First-principles data

compound, space group, system, method, remark, highest zone-center phonon frequency [cm-1]
tetragonal NbZrTa2Ge2, "I4mm, tetragonal", -, PBEsol, without LO-TO splitting, 259
chalcopyrite copper gallium ditelluride, "I-42d, tetragonal", -3% axial strain in the [110] direction, HSE06, without LO-TO splitting, 214
hexagonal MgGeTe2, "P6_3mc, hexagonal", -, r2SCAN+rVV10, without LO-TO splitting, 281
rhombohedral Sr2Rh3Sn, "R-3m, rhombohedral", -, PET-OMat-S (machine-learned potential), without LO-TO splitting, 215
rhombohedral Al5As2Sb3, "R-3m, rhombohedral", ε_biax = -1% in the (11-20) plane, r²SCAN, without LO-TO splitting, 294
cubic Ni4Mg3In5, "P-43m, cubic", -, r²SCAN, without LO-TO splitting, 242
In3Al2As4Sb, R3m, on the lattice of Ga3Al2As4Sb, r²SCAN, without LO-TO splitting, 413
RhRu, Pm-3m, -, rVV10, doubtful; without LO-TO splitting, 163